Simulation summary

r2SCAN run on W5Mo (C2/m), (110) surface, 12.0 Å film finished: DOS near EF (about ±0.2 eV) = 0.665 states/eV per atom